First-principles data

Calculations on a v_K center in CsK2Ho(PO4)2 in #164 with r2SCAN with HSE06 band edges (remark: further charges may be stable) yield a zero-phonon energy for electron capture at a centre of charge 0 of 5.19 eV, a Franck–Condon shift for electron capture at charge 0 of 1.39 eV, an avg. phonon energy (e⁻ capture at q = 0) of 83 meV, a classical activation energy for non-radiative electron capture by a centre of charge 0 of 2.61 eV, a vertical emission energy for radiative electron capture by the 0 state of 3.80 eV and a free-to-bound emission linewidth at 300 K (electron capture in charge state 0) of 0.83 eV.
Calculations on an Er_K center in K4SnO4 in #2 (crystallographic site 2i, (x, y, z) = (0.27, 0.01, 0.94)) with hybrid DFT (HSE06) (remark: further charges may be stable; 4f levels left out) yield a (2+/1+) CTL above the VBM of 3.39 eV, a (2+/1+) CTL below the CBM of 0.61 eV, a (1+/0) CTL above the VBM of 3.50 eV and a (1+/0) CTL below the CBM of 0.51 eV.
With DFT (r2SCAN), we obtain for CaP(10-10) surface in #189 (top layer Ca, then 2 P, Ca and Ca2P2) a surface energy σ of 1.11 J m⁻².
With DFT (r2SCAN), we obtain for Ta4SiC2(100) surface in #63 (top layer Ta4SiC2, then Ta4SiC2) a work function of 4.08 eV.
Calculations on BaLaAlO4(011) surface in #19 (top layer a half layer of O, then O, from the bulk band edges) with hybrid DFT (HSE06) yield a conduction band minimum below the vacuum level of -0.39 eV.
Calculations on HfTi6Sn4(0001) surface in #166 (top layer Sn, then 3 Ti) with DFT (r2SCAN) yield a Δz of surface Sn (positive away from the slab center) of 0.25 angstrom.
With DFT (r2SCAN), we obtain for LuAgSn(10-10) surface in #189 (top layer Ag, then Sn) a work function of 4.32 eV.
Calculations on interstitial Ag in La3AgO6 in P2/m with r2SCAN with HSE06 band edges (remark: further charges may be stable) yield a no. of unpaired e⁻ (charge +3) of 0.00, a no. of unpaired e⁻ (charge +2) of 1, a no. of unpaired e⁻ (charge +1) of 0.00, a no. of unpaired e⁻ (charge 0) of 1 and a no. of unpaired e⁻ (charge -1) of 0.00.
With DD-RSH-CAM, we obtain for an O_Se center in rock-salt SrSe (remark: further charges may be stable) a (2+/0) CTL above the VBM of 0.61 eV and a (2+/0) CTL below the CBM of 3.12 eV.
With DFT (r2SCAN), we obtain for MgSn2O3 in #62 a calculated minimum direct band gap of 1.67 eV and a calculated band-gap energy (incl. SOC) of 1.27 eV.
With r2SCAN+U, we obtain for MnAl2(PO4)2(OH)2·8H2O in #2 a magnetic moment of 0.12 μB per atom.
Calculations on Sr2Cu2ZrS5(31-1) surface in #12 (top layer Cu, then SrS) with DFT (r2SCAN) yield a Δz of surface Cu (positive away from the slab center) of -0.58 angstrom.